DFT results

At the DFT-r2SCAN level, In1 O4 W1 [P21/c, #14] shows a formation energy of -2.01 eV atom⁻¹.